First-principles data

Formula, Symmetry, Case, Method, Remark, Result, observed
ZrSrO3, Imma, applied [010]–[001] shear of +2.4%, HSE06@PBE, -, calculated smallest direct gap 5.637 eV, -
SiCl3, C2/m, applied [010]–[100] shear of +6.75%, HSE06@PBE, -, calculated smallest direct gap 6.194 eV, -
B2 AgSc, -, -, r2SCAN+SOC, -, density of states within about 0.2 eV of the Fermi energy 0.708 states/eV per atom; avg. Fermi velocity v_F 5.176 10⁵ m/s, -
NbW2CN2, Pm, -, r2SCAN meta-GGA, -, ρ 12.37 g/cm3; mean nearest-neighbor separation 2.047 Å; unit cell dimension a 5.110 Å; cell length b 2.875 Å; lattice parameter c 5.236 Å; β angle of the conventional unit cell 119.1 °, -
Ge3Si3N8, R3, -1.5% biaxial strain in the (0001) plane, GLLB-SC, -, electron effective mass m* 0.35 mₑ, -
Sn2YKO6, Fm-3m, -, r2SCAN meta-GGA, -, ρ 5.866 g/cm3; mean nearest-neighbor separation 2.180 Å; unit cell dimension a 8.054 Å; shortest interatomic distance involving Sn 2.014 Å, -
cubic TiCaO3, -, -, GGA-PBE, -, calculated smallest direct gap 2.347 eV, "TiCaO3 (orthorhombic perovskite, Pnma): smallest direct gap = 3.5 eV (Gamma-Gamma, approximate)"
FeTeSe, Pmn21, +0.75% uniaxial strain along [010], GGA-PBEsol, without LO-TO splitting, ω_max(Γ) 293 cm-1, -